TASK on r²SCAN geometries run on Zr-substituted β-Ga2O3 (C2/m, Zr on Ga sites, Zr/(Zr+Ga) = 8.33 at.%, 3.2×10²¹ cm⁻³), uncharged dopants in a regular array, each next to 6 oxygen atoms, r2SCAN lattice as before doping, SOC ignored (remark: not checked against measurements; dopant states pin the Fermi level, so the carrier count is an estimate) finished: VBM energy of the doped crystal relative to the pristine VBM, after alignment at the host cores = -0.150 eV, VBM spectral weight = 91 %, Zr character at the top of the valence band = 0.2 %, dopant-induced CB edge shift (host-core reference) = 0.056 eV, Bloch spectral weight of the CB edge = 91 %, atom-projected weight of Zr at the conduction band edge EC = 1.8 %
PBEsol run on Sn_3/Si(100)-p(2×2), clean, asymmetric dimers, lowest-energy structure found, unreacted with the surface (remark: the same calculation in r2SCAN+rVV10 missed its lab check; the program warned about an electronic state) finished: mean adsorption energy per atom relative to free atoms (positive = exothermic) = 3.87 eV
CCSD(T) with measured sublimation enthalpies run on the reaction 3 MoO2Br2(g) + 4 H2(g) → Mo(s) + 2 MoOBr3(g) + 4 H2O(g) finished: ΔH_rxn(298 K) = -0.80 eV
r²SCAN+rVV10 run on hydrogenated amorphous carbon (a-C:H) with 36% H (modelled as C96H54), reaction C=C + H2O → C(OH)-CH of one molecule with one C=C bond, at one 1.34 Å bond picked for a low transition state, with the attacked C bonded to 3 C, and the double bond's other C to 1 H and 2 C at angles of 116° and 128° to the bond (remark: not checked against measurements; the glass is a bond-switching model) finished: reactant complex energy with respect to the isolated molecule and the empty glass = -0.41 eV
r2SCAN run on amorphous multicomponent oxide with In, Ga and Zn cations in a mole ratio of 2:1:2, In atom (bonded to 5 O; 3.54 Å from the defect) at an O vacancy holding two H (charge +2; as one H on metal and a hydroxyl; the missing O was bonded to 1 In, 1 Ga and 2 Zn; nearest metals Zn at 1.8 Å, Zn at 2.0 Å, Ga at 2.2 Å, In at 2.9 Å and Zn at 3.3 Å) (remark: such values missed their lab check, which had only other elements; a learned potential made the glass) finished: ¹¹⁵In quadrupolar coupling constant C_Q = 178 MHz, asymmetry parameter η of the electric field gradient tensor = 0.76
r²SCAN+rVV10 run on a-SiO2 slab with 4.1 surface OH per nm², tricarbonyl(trimethylenemethane)ruthenium adsorbed on a full inhibitor layer of trimethoxy(propyl)silane (bound by Si(nPr)(OMe)3 + H* → SiC5H13O2* + CH4O; 2.8 per nm²), less one molecule per cell,, 1.45 nm² supercell (remark: not checked against measurements; one patch of a glass that a learned potential made; the slab has a lower form) finished: molecular E_ads, negative for exothermic adsorption = -0.84 eV
PBEsol ΔSCF on r²SCAN+rVV10 geometries run on uncovered (0001) face of ruthenium, C atom (in C8H10ORu; bonded to O and Ru, and to 2 Ru of the surface) of reacted RuCpEt(CO)2 (split into C8H10ORu (on Ru) and CO (on Ru)), surface coverage 0.99 nm⁻² (remark: not checked against measurements; other products may be lower) finished: core-level C 1s binding-energy shift (relative to C bonded to O and Ru in gaseous RuCpEt(CO)2, after adding the adsorbate-free surface's work function) = -1.78 eV
r²SCAN ΔSCF on r²SCAN+rVV10 geometries run on bare MgO(100) surface, Cl atom (bonded to Al, and to Mg of the surface) of intact adsorbed AlMe2Cl, surface coverage 0.71 nm⁻² (remark: not checked against measurements) finished: core-level Cl 2p3/2 binding-energy shift (relative to Cl bonded to Al in gaseous AlMe2Cl) = -2.00 eV, initial-state part of the Cl 2p3/2 shift (relative to Cl bonded to Al in gaseous AlMe2Cl) = -0.96 eV, final-state (screening) part of the Cl 2p3/2 shift (relative to Cl bonded to Al in gaseous AlMe2Cl) = -1.04 eV
r²SCAN + T-matrix and Boltzmann transport run on 4H-SiC (P63mc), Ag on C's site, 4H polytype, hexagonal (h) C site, charge +3, no free-carrier scattering, 1e20 defects/cm³ (remark: this method missed its lab check on dopants that give free carriers; the defect's scattering is probably a little low) finished: mean phonon-defect scattering rate at 2 THz (force-constant perturbation only) = 1.4 ns⁻¹, mean phonon-defect scattering rate at 3 THz (force-constant perturbation only) = 79 ns⁻¹, mean phonon-defect scattering rate at 4 THz (force-constant perturbation only) = 150 ns⁻¹, mean phonon-defect scattering rate at 6 THz (force-constant perturbation only) = 31 ns⁻¹, mean phonon-defect scattering rate at 8 THz (force-constant perturbation only) = 100 ns⁻¹, mean phonon-defect scattering rate at 12 THz (force-constant perturbation only) = 120 ns⁻¹
r2SCAN run on InGaZnO4 (P2/m), Re on Ga's site, with its cations ordered, net spin 0 μB at charge +4 and 1 μB at charge +3 (remark: one charge would lose its carrier to a band; such values missed their lab check) finished: photoluminescence linewidth at 0 K for recombination of a conduction-band electron with the defect in charge state +4 = 0.44 eV
r2SCAN run on wurtzite Al0.67Sc0.33N with Ga on 8.33% of the cation sites, (0001) film at -2% biaxial strain, one quasi-random Al28Sc16Ga4N48 cell, uniform polarization reversal through the layered hexagonal structure finished: switched charge density along c divided by two (Ps) = 124.1 μC/cm²
DD-PBE0 run on N dopant at the O site of amorphous In-Zn-O with cation ratio In:Zn = 2:1, O site, original bond lengths 2.09 Å (Zn) and 2.15, 2.17, 2.21 Å (In) (remark: a learned potential made the glass; not checked against measurements, and a related check on crystals missed; a single hole may be bound too weakly; one site in one model) finished: (+1/0) CTL below the CBM = 0.30 eV, (0/-1) CTL below the CBM = 0.67 eV, (+1/0) CTL above the VBM = 2.16 eV, (0/-1) CTL above the VBM = 1.79 eV
RPBE on rescaled rev-vdW-DF2 geometries run on B in place of one Si atom 0.3 Å below the Si-terminated C49-TiSi2(021) surface, axes a < c < b, B relaxes off the site (remark: the same calculation in rev-vdW-DF2 missed its lab check on pure metals; the real surface would probably be partly covered by its own adatoms) finished: E_form(B_Si) with respect to BH3(g) − 3/2 H2(g) and solid Si = 0.35 eV, E_segr from a like site at 5.1 Å depth to this site (negative if exothermic) = -0.17 eV
HSE06 ΔSCF on r²SCAN+rVV10 geometries run on bare alpha-Al2O3 (0001), C atom (in C4H10Ga; bonded to 2 H, C and Ga) of reacted GaEt3 (split into C4H10Ga (on Al and O) and C2H5 (on Al)), surface coverage 0.73 nm⁻² (remark: its lab check passed, but had no case like this; other products may be lower) finished: BE(C 1s) relative to E_vac of the surface prior to adsorption (single-line experimental calibration) = 289.77 eV
transition-state theory on r²SCAN+rVV10 run on clean (110) facet of W, reaction MoCl5 → MoCl5* (between the inhibitors) at a full inhibitor layer of C6H6 (bound by C6H6 → C6H5* + ½ H2; 2.7 per nm²), A = 1.48 nm², P = 10 Pa (remark: not checked against measurements; each molecule is taken to wait as the bound ion; from a constrained structure, not a true saddle; the adsorbed precursor is ionized, so this holds only at about one per cell; the inhibitors move aside, over an unknown barrier; the top may be a constrained point on the way into the layer; with estimated vibrations) finished: log10 A (s⁻¹), reaction from the adsorbed state, 400 °C = 12.7, log10 of the surface reaction rate constant relative to the adsorbed state, k in s⁻¹, T = 400 °C = 5.1
rev-vdW-DF2 run on TaN(10-11) surface reaction Ta(NH3)I* → Ta(NH2)I* + H* (ε phase, N-terminated slab) (remark: the barrier may be too low, as DFT didn't follow the whole path) finished: N–H distance in the transition state, breaking bond = 1.33 Å, imaginary frequency of the transition state (magnitude, rigid slab) = 1235 cm^-1, net Bader charge on the adsorbate in the activated complex = 0.49 e, ΔZPE‡ (forward) = -0.18 eV
r²SCAN+rVV10 run on SiN:H (Si-rich, amorphous, H content 13 at.%, model Si52N56H16), one H2O molecule, most favorable site in one cell, center to nearest glass atom 2.13 Å before insertion, shortest contact after insertion 1.71 Å for H–H, no thermal motion (remark: the glass is a bond-switching model; for the intact gas, which may also react with the glass) finished: harmonic vibrational frequency of the guest's 7th highest mode with the glass atoms frozen = 170 cm^-1, harmonic vibrational frequency of the guest's 8th highest mode with the glass atoms frozen = 160 cm^-1, harmonic vibrational frequency of the guest's 9th highest mode with the glass atoms frozen = 80 cm^-1
RPBE run on fcc Rh(111) / fcc Ir(111) interface, the lowest in energy of 3 small samples, listed from the bottom up, strained by up to 0.6%, close-packed rows parallel, with about 25% of the atoms exchanged at random between the two interfacial planes (remark: the same calculation in r2SCAN missed its lab check; the mixing is imposed, and needn't be stable) finished: interfacial work of adhesion between the Rh underlayer and the Ir overlayer, with the demixing contribution included = 4.01 J m-2
scalar-relativistic r²SCAN run on single gas-phase pair of neutral Mo and Pt atoms, classical trajectories on the repulsive branch of the lowest potential curve found, Mo impinging on stationary Pt, laboratory impact energy (remark: not checked against measurements) finished: elastic stopping cross section at 149 eV = 327 eV Å², elastic stopping cross section at 448 eV = 662 eV Å², elastic stopping cross section at 1492 eV = 1320 eV Å², elastic stopping cross section at 4476 eV = 2210 eV Å²
rev-vdW-DF2//r²SCAN+rVV10 run on bare TiN(100), reaction [C5H7O2]* + MoCp2H2 → H* + [C5H7O2]MoH(C5H5)2* (MoCp2H2 = bis(cyclopentadienyl)dihydridomolybdenum) at a full inhibitor layer of acetylacetone (enol) (bound by Hacac → C5H7O2* + ½ H2; 3.4 per nm²), 1.78 nm² cell (remark: not checked against measurements; a structure isn't fully relaxed; from a constrained structure, not a true saddle) finished: transition-state energy relative to the separated reactants = 5.74 eV, activation energy Ea referenced to the adsorbed state = 6.23 eV
transition-state theory on PBE0-D3(BJ) run on the gas-phase reaction Ti(MeCp)Et3 → Ti(MeCp)HEt2 + C2H4 (remark: not checked against measurements) finished: log10 k_uni (s⁻¹) in the high-pressure limit at 200 °C = -3.4, log10 k_uni (s⁻¹) in the high-pressure limit at 300 °C = -0.5, log10 k_uni (s⁻¹) in the high-pressure limit at 400 °C = 1.5
RPBE//rev-vdW-DF2 run on the reaction SiFCH3* → CH3* + SiF* on Si-terminated TaSi2(10-12) (remark: not checked against measurements) finished: reaction energy E_rxn, non-interacting separate adsorbates = -0.06 eV
ωB97M-V//ωB97X-D3(BJ) run on F⁻ + CF3CH2CF2⁺ ion-pair channel of gas-phase CF3CH2CF3 under electron impact, parent molecule: 1,1,1,3,3,3-hexafluoropropane (remark: not checked against measurements) finished: thermochemical threshold at 0 K = 10.21 eV
RPBE//rev-vdW-DF2 run on surface reaction between RhCl(PF3)2* and AlH2* giving Rh(PF3)2* and AlH2Cl* on rhodium (111) (remark: a bond is so stretched that an adsorbate may be little more than its pieces) finished: reaction barrier referenced to the separately adsorbed reactants = 0.15 eV
r²SCAN ΔSCF on r²SCAN+rVV10 geometries run on bare Ge(100), with buckled dimers (p(2×2)), surface Ge atom (bonded to 3 Ge, and to Si of the adsorbate; 0.5 Å below the adsorbate-free surface's top heavy atom) beside reacted SiHCl3 (split into Cl2HSi (on Ge) and Cl (on Ge)), coverage 0.78 per nm² (remark: its lab check passed, but had no case like this; a 3p hole stands in for the 3d one; other products may be lower) finished: BE(Ge 3d5/2) relative to E_vac of the surface prior to adsorption (single-line experimental calibration) = 33.90 eV, ΔBE(Ge 3d5/2) vs. the substrate peak = 0.10 eV, Ge 3d5/2 core-level shift excluding final-state screening, relative to the same line of the substrate = 0.00 eV, screening component of the substrate-referenced germanium 3d5/2 binding-energy shift = 0.10 eV
ωB97X-D3(BJ) run on product complex for the gas-phase ligand-exchange reaction Rh(CH2CHCH2)3 + SiH2Cl2 → RhH(CH2CHCH2)2 + SiHCl2CH2CHCH2, singlet state finished: S − ΣS(free reactants) at 298 K, 1 bar = -164.2 J/(mol K), bond length d_Rh–Si of the additional bond between the two reacting species = 2.33 Å, Rh-Si Mayer bond order (extra bond between the reactants) = 0.62, bond length d_Rh–H of the additional bond between the two reacting species = 1.61 Å, Rh-H Mayer bond order (extra bond between the reactants) = 0.50, Hirshfeld charge of the first reactant fragment = 0.16 e
r²SCAN+rVV10 run on antipolar orthorhombic (Pbca) HfO2 doped with 6.25 cat.% Si, epitaxially strained to the (001) plane of the polar phase at -2% biaxial strain, in its own lowest-energy orientation, single Hf30Si2O64 SQS finished: CN_eff(Si) = 4.7, mean bond length at Si sites = 1.760 Å, CN_eff(Hf) = 6.8, mean bond length at Hf sites = 2.121 Å, CN_eff(O) = 3.2, mean bond length at O sites = 2.079 Å
r2SCAN run on a regular Si-Si bond near the interface of nitrided SiO2 on Si(001), 1.2 Å into the Si from interface 1, total charge 0, reaction: Si-Si + H2 → Si-H + H-Si (remark: one path at one site in one model; not checked against measurements) finished: activation barrier in the forward direction = 2.16 eV, Ea,rev = 1.17 eV, EFS − EIS = 0.98 eV
r²SCAN with a full core hole run on amorphous multicomponent oxide with In, Ga and Zn cations in a mole ratio of 1:3:6, O atom (neighbours Zn at 1.89 Å (which has 4 O), Zn at 1.96 Å (4 O), In at 2.05 Å (6 O)), defect-free, melt-quenched sample 4, broadened by 1 eV, energy scale aligned to the experimental peak of ZnO (remark: not checked against measurements; a learned potential made the glass) finished: O K-edge absorption intensity at the top of peak 1 of 3 (as a cross section) = 0.94 Mb, absolute height of the 2nd of 3 peaks in the oxygen K-edge absorption spectrum = 0.88 Mb, O K-edge absorption cross section at the 3rd of 3 peaks = 0.43 Mb
transition-state theory on rev-vdW-DF2//r²SCAN+rVV10 run on Si0.5Ge0.5(100)-(2×1), with one Cl on each dimer atom, SiH4 adsorbed, 1.22 nm² cell (remark: not checked against measurements; one random arrangement of the alloy) finished: molecular desorption activation energy from the local Arrhenius slope at 250 °C = 0.02 eV, base-10 logarithm of the rate constant for desorption of the intact molecule in s⁻¹ at 150 °C = 12.8, base-10 logarithm of the rate constant for desorption of the intact molecule in s⁻¹ at 250 °C = 12.9, base-10 logarithm of the rate constant for desorption of the intact molecule in s⁻¹ at 350 °C = 12.9, base-10 logarithm of the rate constant for desorption of the intact molecule in s⁻¹ at 450 °C = 12.8
DD-PBE0 run on N dopant at the O site of amorphous In-Zn-O with cation ratio In:Zn = 1:5, in place of an O atom that was bonded to Zn at 2.08 and 2.08 Å and In at 2.20 and 2.31 Å, Fermi level at the bottom of the conduction band, with 1/2 N2 and 1/2 O2 as references (remark: a learned potential made the glass; not checked against measurements, and a related check on crystals missed; one site in one model) finished: defect formation energy, q = +1 = 5.62 eV, defect formation energy, q = -1 = 3.53 eV
r²SCAN ΔSCF on r²SCAN+rVV10 geometries run on hydroxylated m-HfO2(-111) slab with 2.3 singly coordinated and 2.3 bridge-bonded OH groups per nm² of surface, surface Hf atom (bonded to 6 O, and to C of the adsorbate; 1.5 Å below the adsorbate-free surface's top heavy atom) beside intact adsorbed InMe3, surface coverage 0.76 nm⁻² (remark: its lab check passed, but had no case like this; its calibration, in a metal, may not carry over; less sure for a transition metal in a compound) finished: BE(Hf 4f7/2) relative to E_vac of the surface prior to adsorption (single-line experimental calibration) = 21.29 eV